With harmonic transition-state theory on optB88-vdW//rev-vdW-DF2, we obtain for the elementary step (CH3)3CNH2* → CH3C(CH2)(CH3)NH2* + H* on CH3-covered Ru(0001) with 5.9 preadsorbed CH3 per nm² (1.02 nm² cell) (remark: the same calculation in rev-vdW-DF2 missed its lab check on clean surfaces' barriers; any barrier to entering the layer is left out; may be too fast, as any rise to the separated fragments isn't counted) a log10(sr) at 300 °C, with sr the reactive sticking coefficient without blocking by the layer of -3.5.

With DD-r2SCAN, we obtain for a pair made of Li replacing Ga and Ca replacing Ga in beta-gallium oxide [C2/m] (in its lowest form at each charge) (remark: the supercell may bias an open shell's anisotropy; not checked against measurements) a minimum principal component of the elastic dipole tensor for q = 0 (positive = expansive) of 7.7 eV, an intermediate principal elastic dipole component, charge 0 (sign convention: positive = expansive) of 18.2 eV and a P1 in the 0 charge state (elastic dipole principal values ordered P1 ≥ P2 ≥ P3, positive for dilatation of the crystal) of 21.3 eV.

With rev-vdW-DF2//r2SCAN+rVV10, we obtain for the reaction O-H* + O-AlEt2* → (O)2AlEt* + C2H6 (later ligand exchange; following O-H* + AlEt3 → O-AlEt2* + C2H6; the grafted Al is bonded to one O and one OH of the surface) on hydroxylated hexagonal La2O3(0001) (10.0 OH nm⁻²) (1.20 nm² cell) (remark: r2SCAN+rVV10 missed its lab check on barriers; may be largely strain; other bonds change too) an activation energy of 1.04 eV and an activation energy of the reverse reaction starting from the adsorbed products of 1.93 eV.

Calculations on N on O's site near the interface of amorphous HfO2 on amorphous InGa3Zn2O8 (1.5 Å into the amorphous InGa3Zn2O8 from interface 1, at a site bonded to 2 Ga + 1 Hf) with TASK (remark: one site in one model; the glass itself may hold the carrier; a nearby site is lower; a lower state of another sort isn't counted; includes a wider rearrangement of the stack; not converged with the cell's size; an unsure charge correction; the same calculation in HSE06 missed its lab check) yield an Et − Ev (+3/+1), a-InGa3Zn2O8 of 1.74 eV.

Calculations on C on O's site next to interstitial Cu in α-quartz SiO2 [P3221] (net spin 1 μB at charge -2 and 0 μB at charge -3, in a metastable form at charge -3) with HSE06 + one-dimensional multiphonon theory (remark: one charge is never the lowest (negative U); an unsure charge correction; the repulsion is overstated; such values missed their lab check badly, and real capture can be far faster) yield a direct multiphonon electron capture cross-section at 300 K, charge state -2 of 1.9e-24 cm², a direct multiphonon electron capture cross-section at 450 K, charge state -2 of 9.7e-23 cm² and an electron capture coefficient Cn at 300 K by direct multiphonon capture, initial charge state -2 of 3.1e-17 cm³/s.

Calculations on a Zn atom (with a share of the trapped electrons; neighbours O at 1.94, 1.99 and 2.09 Å; nearest metal Ga at 2.45 Å; 1.84 Å from the defect) at an O vacancy (charge 0; the missing O was bonded to 1 In, 1 Ga and 1 Zn; nearest metals Ga at 1.7 Å, Zn at 1.8 Å, Zn at 2.6 Å, In at 2.9 Å and Ga at 3.7 Å) in amorphous InGaZnO_x (In/Ga/Zn molar ratio 2/1/2) with r2SCAN meta-GGA (remark: not checked against measurements; a learned potential made the glass; with the core hole its sign may differ) yield an initial-state Zn 1s core-level binding energy shift relative to the Zn average in the defect-free film of 0.38 eV and a change in the atom's initial-state Zn 1s binding energy on introducing the defect of 0.31 eV.

Calculations on a pair made of H at an interstitial site and N replacing O in ferroelectric orthorhombic hafnium oxide (charge +1, spin 1/2, on the O site with 3 Hf at a mean 2.10 Å, about C1 symmetry, nucleus: N with 1 H at 1.02 Å and 3 Hf at 2.13 to 2.49 Å, part of the defect and with the most spin) with DD-PBE0 on HSE06 geometries (remark: this charge is never the stable one; the electron may be partly the host's own; the sign means little, as η is near 1) yield a ¹⁴N NQCC of -4.39 MHz.

Calculations on Li on Be's site next to a vacancy of Be in wurtzite BeO [P63mc] (in the lowest form on its migration path) with DFT (PBEsol) (remark: the pair may not be bound; a rival form or path lies close; not checked against measurements) yield a ΔV_rel (q = -3, EF = EV) of 11.6 Å3 and a V_rel (q = -3, EF = CBM) of -11.5 Å3.

Calculations on the aqueous oxidation of the Ge-H bond of GeH(SiH3)2-H (a cluster model of SiGe) by H2O2 with HF (3 further explicit waters, etchant at 1 mol/L, its parts already together, one-step oxidation) with r2SCAN-D4/SMD//B3LYP-D4 (remark: this method missed its lab check; the change with temperature is unreliable; B3LYP-D4 and ωB97M-V disagree, so the saddle may be misplaced; ωB97M-V's barriers for Ge and SiGe are far above those from measured etch rates) yield a decadic logarithm of the Eyring–Polanyi rate per bond in s⁻¹ at 80 °C with the pre-formed etchant complex at 1 mol dm⁻³ of -0.4.

Calculations on a pair made of Mg replacing Si and Ga replacing Si in 4H-silicon carbide [P63mc] (4H polytype, charge -1, spin 1, on the hexagonal site of Si and the quasi-cubic site of Si, about C1 symmetry, nucleus: Si with 4 C at 1.85 to 1.89 Å, 3.76 Å from the atom with the most spin) with PBEsol on HSE06 geometries (remark: the ground state is unsure) yield a Voronoi spin population of the atom of 0.007 electrons.

With HSE06 hybrid DFT, we obtain for Tc on Si's site in β-Si3N4 [P63/m] (net spin 0 μB at charge -3 and 1 μB at charge -4, in a metastable form at charge -4) (remark: one charge is never the lowest (negative U); an unsure charge correction; such values missed their lab check) an emission FWHM at 0 K for hole capture in charge state -4 of 0.53 eV.

Calculations on a Pt adatom on Cl-covered Pt(111) (θ = 0.25 ML) with RPBE (remark: the same calculation in r2SCAN+rVV10 missed its lab check on metal adatoms; the adatom is metastable, as it's lower once it enters or rearranges the surface; the clean slab's structure differs between functionals; the added element's arrangement is assumed) yield an energy change on adsorbing an isolated atom on the surface (negative if bound) of -4.869 eV.

Calculations on the band of the rock of CH2 bonded to C and N (mixed with the rock of CH3 bonded to C; N-C stretch of CH3 bonded to N; the higher in wavenumber of 2 such; one mode per cell) at the reacting site after the step Hf(NEtMe)4 → Hf(NEtMe)3* + NEtMe* on clean p(2×2)-reconstructed Ge(100) surface with asymmetric dimers (1.3 nm² cell) with rev-vdW-DF2 (remark: the product may have lower forms) yield a harmonic frequency of 1124 cm-1.

With HSE06 on r2SCAN geometries, we obtain for an O atom (bonded to 4 In; 3.15 Å from the defect) at interstitial H (charge -1; as a hydroxyl; nearest metals Ga at 2.3 Å, In at 2.4 Å, In at 2.5 Å, In at 2.7 Å and In at 2.8 Å) in a-In-Ga-O (cation ratio In:Ga = 2:1) (remark: such values missed their lab check; a learned potential made the glass; it may ionize in a larger cell; metals trap two of the electrons, and in HSE06 such forms are almost never as stable as charge +1) a ¹⁷O quadrupolar coupling constant C_Q of 1.82 MHz.

Calculations on a Si atom (bonded to 1 H at 1.45 Å and 3 O at 1.62 to 1.65 Å; bonded to the added H; 1.9 Å into the amorphous SiO2 from the interface) at a regular Si-Si bond with added 2 H (charge 0; 1.2 Å into the amorphous SiO2 from the interface) in a stack of SiO2 on Si(001) with HSE06 ΔSCF (remark: atoms' shifts narrowly missed their lab check; one small model of the interface; the frozen core made Si's shifts 12% too large in test molecules; includes this model's interface dipole) yield a Si 2p core-level shift relative to the mean binding energy inside defect-free Si of 3.20 eV.

Calculations on a pair made of Fe at an interstitial site and In at a substitutional site in diamond cubic silicon [Fd-3m] (net spin 4 μB at charge +1 and 3 μB at charge 0) with HSE06 hybrid DFT (remark: such energies were too low in their lab check) yield a vertical luminescence energy for conduction-band electron capture, initial defect charge +1 of 0.90 eV, an E_abs for electron photoemission to the conduction band from q = 0 (vertical) of 1.05 eV, a vertical optical emission energy, defect to valence band, charge 0 before capture of 0.09 eV and a vertical optical ionization energy, hole to the valence band, initial charge state +1 of 0.24 eV.

With r2SCAN meta-GGA, we obtain for an O atom (bonded to 3 Ga at 1.86 to 1.92 Å) in a-Ga-Zn-O (cation ratio Ga:Zn = 2:1) (defect-free, quenched sample 8) (remark: such values missed their lab check; a learned potential made the glass) a ¹⁷O quadrupolar coupling constant C_Q of 6.27 MHz and an EFG tensor asymmetry of 0.05.

Calculations on gaseous Co(CO)(NO)(py) (name: carbonyl(nitrosyl)(pyridine)cobalt) with binary-encounter-Bethe (BEB) theory on Hartree-Fock orbitals with an ωB97M-V threshold (remark: not checked against measurements; its ionization threshold is unsure; spin-contaminated) yield a maximum total electron ionization cross section σ_max of 19.1 Å² and a position of the maximum in the electron ionisation cross-section of 92 eV.

Calculations on the first intermediate in the aqueous cleavage of the Si-O bond of SiF3-OGa(OH)2(H2O) (a cluster model of a silicate of Ga) by HF with H3O⁺ (3 further explicit waters, etchant at 1 mol/L, its parts already together, associative path; at this point: adduct) with B3LYP-D4/C-PCM yield a Si-O bond distance (bond to the leaving group) of 1.609 Å.

With r2SCAN meta-GGA, we obtain for P replacing O in orthorhombic ordered Mg0.5Zn0.5O [Pmc21] (an ordered alloy, on the 2a site with 2 Mg + 2 Zn neighbours at a mean 1.98 Å) a P–Zn nearest-neighbour bond length for charge 0 of 2.21 Å, an off-centre displacement of the P atom at charge 0 of 0.09 Å, a P–Zn nearest-neighbour bond length for charge -1 of 2.19 Å and an off-centre displacement of the P atom at charge -1 of 0.04 Å.

Calculations on the reaction Si-N + HBr → Si-Br + H-N of one molecule with one Si-N bond in amorphous-phase Si4O5N2 (at one 1.73 Å bond picked as typical, with the attacked Si bonded to 2 O and 2 N, and the leaving N to 3 Si at angles of 107° and 129° to the bond) with PBE0-D3(BJ) on r2SCAN+rVV10 geometries (remark: a learned potential made the glass; the attacked bond doesn't fully break) yield a theoretical Γ-point band gap of the product supercell of 5.43 eV.

Calculations on an ordered monolayer of the amine C18H39N (R-NH2 → RNH2*, R = octadecyl) on bare Al(111) (3.63 molecules per nm², 1 per cell) with r2SCAN+rVV10 on rev-vdW-DF2 geometries (remark: not checked against measurements) yield a WF of the uncoated surface of 4.17 eV.

Calculations on a surface W atom (bonded to O and 10 W, and to O of the adsorbate; 1.0 Å below the adsorbate-free surface's top heavy atom; one of 2 alike) beside the adsorbed product of the step MoO2Cl2 → MoO2Cl* + Cl* on 0.5 ML O(3-fold hollow)/W(110)-(2×1) (coverage 0.88 per nm²) with r2SCAN ΔSCF on r2SCAN+rVV10 geometries (remark: its lab check passed, but had no case like this; the product may have lower forms) yield a W 4f7/2 core-level binding energy (CLBE, Fermi-level reference, aligned to one measured peak) of 31.80 eV, a W 4f7/2 core-level shift with respect to the substrate line of 0.41 eV, a W 4f7/2 XPS shift due to initial-state effects, measured from the substrate's own peak of 0.56 eV and a final-state term of ΔEB(W 4f7/2) relative to the substrate peak of -0.15 eV.

Calculations on interstitial C at the coincidence interface of Si-terminated NiSi2(111) with O-terminated α-quartz SiO2(0001) (one solute atom per 0.88 nm², matched at 7:4 surface cells, rotated by 19.1°, SiO2 strained by 2.4% and 2.4%) with RPBE (remark: the same calculation in r2SCAN missed its lab check; an idealized interface, with no sites tried inside the SiO2; the partner has distorted; the conductor would break within itself first; the bare oxygen-rich face may have a lower form) yield a Rice-Wang change in work of separation per solute atom, solute on the NiSi2 fracture surface (negative if embrittling) of -0.15 eV.

Calculations on gaseous RuO(HCOO)F3 with PBE0-D3(BJ)//ωB97X-D3(BJ) yield an ET − ES of 23.1 kJ mol⁻¹.

Calculations on an O atom (neighbours Zn at 1.94 Å (which has 4 O), Zn at 1.95 Å (4 O), Zn at 1.96 Å (4 O), Zn at 2.10 Å (5 O)) in a-Ga-Zn-O (cation ratio Ga:Zn = 1:2) (defect-free, quenched sample 3, 1 eV broadening, energy scale calibrated to ZnO's measured peak) with r2SCAN with a full core hole (remark: such values missed their lab check; a learned potential made the glass) yield an E_onset (O K-edge, σ = 0.25 Mb) of 532.05 eV, a spectral centroid Ec of the oxygen K-edge absorption in the range 528 to 548 eV of 538.57 eV, an O K-edge XAS peak position (1st of 2 peaks) of 536.8 eV and an energy of the 2nd of 2 maxima in the oxygen K-edge X-ray absorption spectrum of 546.0 eV.

Calculations on a pair made of a native O interstitial and Y replacing Al in corundum (alumina) (charge 0, C1 symmetry, local vibrational mode: the 2nd highest of 2, mainly a stretch of Al-O) with r2SCAN meta-GGA (remark: may lie within the host's longitudinal optical band) yield a fractional contribution to the kinetic energy of the mode from one aluminum atom located 1.72 Å from the defect oxygen of 0.24, a KE(defect O)/KE(mode) of 0.16, a mode KE fraction on one nearby O of 0.12 and a mode kinetic energy fraction on O at 1.42 Å from the defect's O of 0.05.

Calculations on an In atom (bonded to 5 O; 3.59 Å from the defect) at an O vacancy holding one H (charge -1; as H on metal; the missing O was bonded to 1 In, 1 Ga and 1 Zn; nearest metals Ga at 1.5 Å, Zn at 1.7 Å, In at 2.3 Å, Zn at 3.0 Å and Zn at 3.3 Å) in a-InGaZnO4 (low density, 5.24 g/cc) with HSE06 on r2SCAN geometries (remark: such values missed their lab check, which had only other elements; a learned potential made the glass; it may ionize in a larger cell; metals trap two of the electrons, and in HSE06 such forms are almost never as stable as charge +1; the sign means little, as η is near 1) yield an indium-115 quadrupolar coupling C_Q of -202 MHz.

With transition-state theory on r2SCAN+rVV10, we obtain for the reaction Si-O + HCl → Si-Cl + H-O of one molecule with one Si-O bond in borosilicate glass with a 4:15 molar ratio of boron to silicon (model composition Si30B8O72) (at one 1.62 Å bond picked for a low transition state, with the attacked Si bonded to 4 O, and the leaving O to 2 Si at an angle of 127° to the bond) (remark: not checked against measurements; the glass is a bond-switching model; may be several orders of magnitude too high; rough, as the saddle's unstable mode wasn't resolved; no tunnelling or back reaction) a log10(k/s⁻¹) at 25 °C, with the molecule already next to the bond of -10.2 and a log10 of the reaction rate per bond in s⁻¹ at 25 °C, in equilibrium with the gas at 1 bar of -10.4.

Calculations on a bilayer of α-In2Se3-type In2Te3 (fourfold side down) in AbBcA AcCbA stacking (sites lettered from the bottom, anions in capitals) with HSE06-D3(BJ) on r2SCAN+rVV10 geometries (remark: not checked against measurements; a layer's own planes slip at some shifts, so it may keep its form only by symmetry; sensitive to the layer spacing, which this method didn't relax) yield a relative energy with respect to AbBcA BaAcB stacking of 195.73 meV per unit cell.

Calculations on the reaction MoO2I* → MoO2* + I* on Mo/Si-terminated tetragonal MoSi2(110) with optB88-vdW//rev-vdW-DF2 (remark: the same calculation in rev-vdW-DF2 missed its lab check; the saddle has no imaginary mode on a rigid slab) yield a reaction barrier measured from the adsorbed reactant of 0.48 eV.

With HISS, we obtain for P on O's site in wurtzite ZnO [P63mc] (net spin 0 μB at charge +3 and 1 μB at charge +2, in a metastable form at charge +3) (remark: the same atoms are lower as another defect; a lower electronic state was found; it has rearranged away from the named sites; one charge is never the lowest (negative U); one vibration describes it poorly; from an extrapolated curve; such barriers missed their lab check, and real ones can be far lower) a height of the crossing point above the initial-state minimum in the configuration coordinate diagram, electron capture at q = +3 of 0.73 eV, a Marcus-theory energy barrier to electron capture, initial charge +3 of 0.21 eV and an Eb (Marcus), hole capture, q = +2 of 0.00 eV.